At the GGA-PBEsol level, MoIr5 (Cmmm) (at 12 GPa) shows a cell volume per atom of 13.8 Å^3/atom. According to TM, the barium calcium gold antimonide BaCaAuSb (F-43m) has an electron effective mass of 0.15 mₑ. At the SevenNet-0 (machine-learned potential) level, Hf2ZrRh intermetallic (P4/mmm) shows a K_0 of 112 GPa. According to HSE06+D3(BJ), the tantalum zirconium selenide TaZr2Se6 (P-3m1) has a heat of formation of -1.29 eV/atom. According to BEEF-vdW, PdNiIn2 (Fm-3m) has a cell volume per atom of 17.3 Å^3/atom. At the LDA level, Cs2KInCl6 (Fm-3m) shows a cell volume per atom of 29.8 Å^3/atom. At the r²SCAN level, Au5InP (P4/mmm) shows a N(E) within ~0.2 eV of E_F of 0.328 states/eV per atom. According to LDA, ordered Sn0.5Ge0.5 (P-6m2) (+0.75% axial strain in the [0001] direction) has a cell volume per atom of 27.4 Å^3/atom.